Fe4Co2PtNi in P4/mmm, neutral Ni vacancy, 32-atom cell | PBEsol+DMFT | maximum long-time d-shell magnetic moment in the paramagnetic phase 2.134 Bohr magnetons | maximum equal-time d-shell moment 2.556 Bohr magnetons
BeCd2SeTe2 in Imm2, (010) surface, 8.5 Å film | r2SCAN+D3(BJ) | ionization energy 5.25 eV
Pb5CdS6 in C2/m, indium-for-lead substitution (site 3 of 3), 1 out of 15 | DFT-HSE06 (remark: doubtful: it includes the strain energy of another functional's geometry) | substitution energy E_sub 0.60 eV
Cs5AgBr4(110) surface in I4/mmm, thickness t = 14.5 Å | PBEsol+D3 | electron affinity χ 1.28 eV
Au3Sb2, (0001) surface slab, approximately 8 Å thick | PBEsol+SOC | density of states within about 0.2 eV of the Fermi energy 0.457 states/eV per atom
Sr4BiTe2Br(100) surface in I4/mmm, thickness t = 16.4 Å | HISS+SOC | electron affinity χ 2.22 eV
NiSnSb(100) surface in Pmn21, thickness t = 10.3 Å | DFT-r2SCAN | surface energy 0.96 J/m²
MgAg8Sn2 in P-1, neutral interstitial carbon atom, relative to the pure elements, supercell of 33 atoms | DFT-PBEsol | E_form 3.58 eV
MgSc2Zn in Fm-3m | TM | density of states within about 0.4 eV of the Fermi energy 0.900 states/eV per atom
GaAl3N3Sb in P3m1, freestanding sheet, layer count 1 | DFT-r2SCAN (remark: doubtful) | density of states within about 0.2 eV of the Fermi energy 0.201 states/eV per atom
bromide of Millon's base (Hg2NBr), sulfur-for-bromine substitution (11-fold site), 1 out of 8 | optPBE-vdW | theoretical largest gap near E_F 0.547 eV | theoretical energy of the lowest unoccupied state relative to the highest occupied state 0.000 eV
PdAuAgIn(100) surface in I-4m2, thickness t = 6.2 Å | DFT-r2SCAN | surface energy 1.03 J/m²
MgY2Rh3(10-10) surface in P-3m1, thickness t = 8.1 Å | DFT-r2SCAN | density of states within about 0.2 eV of the Fermi energy 0.430 states/eV per atom
LaAlO in P4/nmm | DFT-r2SCAN | atomic volume 22.6 A^3/atom
Na4Ag2PSb in Amm2, Ge substituting for Sb, 1 in 4 | DFT (LDA) (remark: doubtful: it includes the strain energy of another functional's geometry) | substitution energy E_sub 1.51 eV
FeCoPd4 in P4/mmm | PBEsol+DMFT | theoretical energy gap 0.00 eV